According to HISS, interstitial gallium near the interface between amorphous HfO₂ and the underlying amorphous In₃GaZn₂O₈ (0.0 Å into the amorphous In3GaZn2O8 from interface 2, bonded to 4 O at charge +3, bonded to 1 Ga + 3 O at charge +1) (remark: one site in one model; one charge is only metastable; includes a wider rearrangement of the stack; not converged with the cell's size; the same calculation in HSE06 missed its lab check) has a thermodynamic transition level ε(+3/+2) relative to the valence band maximum of amorphous In₃GaZn₂O₈ of 4.62 eV.